Simulation summary

Zr2CoAl3 (P63/mmc) was studied in DFT (r2SCAN), where its nearest-neighbour bond length d(Co–Al) equals 2.57 angstrom and its nearest-neighbour bond length d(Zr–Al) equals 3.01 angstrom.
La$_3$Co$_2$In$_7$ (Cmmm) was studied in DFT (r2SCAN), where its mean atomic volume equals 25 Å³ per atom.
Within DFT (r2SCAN), Y3Rh2Sn (P4/mmm) is found to have a ħω_p (intraband, unscreened) of 4.40 eV, a lowest unscreened intraband plasma energy over electric-field directions of 4.13 eV, a lowest plasmon frequency of 12.12 eV, a total solar absorptance of an opaque surface of 43 %, a visible light transmission (VLT) through a 10 nm film of 28 % and a width of the photon-energy range with hyperbolic dispersion of 0.00 eV.
Ca$_2$LaAg$_6$ (P6/mmm) was studied in DFT (r2SCAN), where its real part of the dielectric function at 633 nm equals -13 and its ε″(633 nm) equals 11.
Within r²SCAN+rVV10, Cu(BF4)2 (C2/m) is found to have a magnetic moment per atom of 0.1 μB/atom.
Within DFT (r2SCAN), LaAg$_3$Zn$_2$ (Cmcm) is found to have a nearest-neighbour bond length d(Ag–Zn) of 2.59 angstrom and a nearest-neighbour bond length d(La–Ag) of 3.26 angstrom.
Y$_3$Pt$_4$Si$_2$ (C2/m) was studied in DFT (r2SCAN), where its 4d-projected electron count per Y site in the occupied bands equals 2.0, its centre of gravity of the occupied Y 4d states with respect to the Fermi energy equals -2.98 eV, its 5d-projected electron count per Pt site in the occupied bands equals 9.0, its centre of gravity of the occupied Pt 5d states with respect to the Fermi energy equals -3.74 eV, its 3p-projected electron count per Si site in the occupied bands equals 2.9 and its centre of gravity of the occupied Si 3p states with respect to the Fermi energy equals -3.74 eV.
Within DFT (r2SCAN), Ba$_7$Al$_{10}$ (R-3m) is found to have a magnetic moment per atom of 0.0 μB/atom.
Rb$_2$Tl$_2$PdO$_6$ (C2/m) was studied in DFT (r2SCAN), where its B/G equals 2.32, its longitudinal wave speed c$_L$ equals 4.06 km s⁻¹, its S-wave velocity V$_S$ equals 2.13 km s⁻¹, its average elastic wave velocity v$_m$ equals 2.38 km s⁻¹, its Debye temperature equals 276 K and its κ$_{min}$ equals 0.70 W/(m·K).
FeRhGa$_2$ (P4/mmm) was studied in DFT (r2SCAN), where its imaginary part of the interband dielectric function at 3 eV equals 14 and its imaginary part of the interband dielectric function at 5 eV equals 8.9.
Within r²SCAN+rVV10, HgCd$_2$In$_2$Br$_6$ (P2/m) is found to have an imaginary part of the interband dielectric function at 0.5 eV of 19, an imaginary part of the interband dielectric function at 0.75 eV of 12, an imaginary part of the interband dielectric function at 1 eV of 3.9, an imaginary part of the interband dielectric function at 1.25 eV of 1.5, an imaginary part of the interband dielectric function at 1.5 eV of 0.85 and an imaginary part of the interband dielectric function at 2 eV of 0.58.
Within DFT (r2SCAN), Ca$_5$Au$_2$In (I4/mcm) is found to have a main component V$_{zz}$ of the EFG tensor at In of 1.99 ×10²¹ V/m², an EFG asymmetry (In) of 0.00, an absolute value of the nuclear quadrupole coupling constant of indium of 37.1 MHz and a highest ν$_{NQR}$(In) of 6.18 MHz.
CaCu$_2$Ga$_5$ (Immm) was studied in DFT (r2SCAN), where its abs. cross section per particle volume (small sphere in water, 400–700 nm) equals 9.9 μm²/μm³ and its abs. cross section per particle volume (small sphere in water, 700–1350 nm) equals 3.3 μm²/μm³.
Cs$_8$Au$_3$I$_4$ (C2/m) was studied in r²SCAN+rVV10, where its average Bader charge of Cs equals 0.76 e, its average Bader charge of Au equals -0.83 e and its average Bader charge of I equals -0.81 e.
Within DFT (r2SCAN), Zr$_4$Fe$_5$Al (P4/mmm) is found to have a mean atoms-in-molecules (AIM) basin volume for Zr of 14.6 Å³, a mean atoms-in-molecules (AIM) basin volume for Fe of 18.0 Å³ and a mean atoms-in-molecules (AIM) basin volume for Al of 8.5 Å³.
RbPdAsS$_4$ (I4/mcm) was studied in r²SCAN+rVV10, where its energy offset between the first and second valence bands equals 0.14 eV.